First-principles data

- PtAgSe2 in P2/m, #10: r2SCAN+rVV10 volume 20.2 Å³ per atom